Simulation summary

## amorphous Zr₁₀Hf₉Ta₇.₄Ti₅.₈O₆₇.₉
r2SCAN+rVV10 results
remark: a learned potential made the glass
mean Born charge (Hf): 5.21 e
mean Born charge (O): -2.53 e
mean Born charge (Ta): 5.97 e
mean Born charge (Ti): 4.91 e
mean Born charge (Zr): 5.28 e

## amorphous Sn63In24Ga13 oxide
r2SCAN+rVV10 results
remark: a learned potential made the glass
mean Born charge (Ga): 3.10 e
mean Born charge (In): 3.34 e
mean Born charge (O): -2.07 e
mean Born charge (Sn): 4.07 e

## amorphous Si–La–Al–O–N (23 at.% Si, 12.8 at.% La, 1.9 at.% Al, 50.4 at.% O and 11.8 at.% N)
r2SCAN+rVV10 results
remark: a learned potential made the glass
mean Born charge (Al): 2.76 e
mean Born charge (La): 4.01 e
mean Born charge (N): -2.37 e
mean Born charge (O): -2.03 e
mean Born charge (Si): 3.19 e

## amorphous Sn₂₃.₂Zn₇.₄Al₆.₃O₆₃.₂
r2SCAN+rVV10 results
remark: a learned potential made the glass
mean Born charge (Al): 2.89 e
mean Born charge (O): -2.03 e
mean Born charge (Sn): 4.04 e
mean Born charge (Zn): 2.22 e

## amorphous Hf–Al–Zr–La–O–N (19.4 at.% Hf, 10.1 at.% Al, 5.8 at.% Zr, 3.5 at.% La, 42.3 at.% O and 19 at.% N)
r2SCAN+rVV10 results
remark: a learned potential made the glass
mean Born charge (Al): 2.92 e
mean Born charge (Hf): 4.72 e
mean Born charge (La): 4.24 e
mean Born charge (N): -3.03 e
mean Born charge (O): -2.52 e
mean Born charge (Zr): 4.92 e

## amorphous Al43Si34Y23 oxide
r2SCAN+rVV10 results
remark: a learned potential made the glass
mean Born charge (Al): 2.75 e
mean Born charge (O): -1.86 e
mean Born charge (Si): 3.20 e
mean Born charge (Y): 3.61 e

## amorphous B–Mg–O–N (26.1 at.% B, 23.1 at.% Mg, 27.9 at.% O and 22.9 at.% N)
r2SCAN+rVV10 results
remark: a learned potential made the glass
mean Born charge (B): 1.92 e
mean Born charge (Mg): 2.03 e
mean Born charge (N): -2.05 e
mean Born charge (O): -1.79 e

## amorphous Hf37La31Al25Zr7 oxide
r2SCAN+rVV10 results
remark: a learned potential made the glass
mean Born charge (Al): 2.86 e
mean Born charge (Hf): 4.75 e
mean Born charge (La): 4.15 e
mean Born charge (O): -2.38 e
mean Born charge (Zr): 4.84 e